{"formula": "ordered Hf0.5Ti0.5Zr2Ga2", "sg": "P4/m, no. 83", "xc": "r2SCAN", "remark": "doubtful: a missing or small moment may come from starting with too little spin, or none", "mixing energy relative to HfZr2Ga2 and TiZr2Ga2 in the P4/mbm structure [meV atom⁻¹]": 0.632}